Calculated properties

Crystal & Symmetry & Case & Functional & Remark & Result \\
\hline
Mo$_5$Nb$_2$Ta & I4/mmm & (1 0 0) face, d$_{slab}$ = 6.7 Å & HSE12s & - & density of states within about 0.2 eV of the Fermi level 0.950 states/eV per atom \\
CuPt$_3$ & P4/mmm & (1 1 0) face, d$_{slab}$ = 3.9 Å & r2SCAN+SOC & doubtful & density of states within about 0.2 eV of the Fermi level 1.376 states/eV per atom \\
Sn$_3$Ni$_2$IrLa$_3$ & P$\bar{6}$2m & (10$\bar{1}$0) face, d$_{slab}$ = 19.2 Å & BEEF-vdW & - & density of states within about 0.2 eV of the Fermi level 0.516 states/eV per atom \\
La3PdGe3 & Imm2 & (010) surface, 10.8 Å film & r2SCAN+D3(BJ)-ATM & - & density of states within about 0.2 eV of the Fermi level 0.893 states/eV per atom \\
Co$_3$Fe$_5$ & I4/mmm & - & hybrid DFT (HSE06) & - & density of states within about 0.2 eV of the Fermi level 0.276 states/eV per atom; spin polarisation near the Fermi level -23.28 %; largest spin moment on one atom 3.135 μB \\
Nb$_8$TaTi$_2$ & C2/m & (0 0 1) face, d$_{slab}$ = 12.3 Å & DFT-PBEsol & - & density of states within about 0.2 eV of the Fermi level 1.483 states/eV per atom \\
MoTaS$_2$Se$_2$ & P2/m & nanosheet, number of layers: 1 & DFT (r2SCAN) & - & density of states within about 0.2 eV of the Fermi level 0.467 states/eV per atom \\
TaTi$_2$Ge$_2$ & P4/mbm & (1 0 0) face, d$_{slab}$ = 6.8 Å & DFT-PBEsol & - & density of states within about 0.2 eV of the Fermi level 1.045 states/eV per atom \\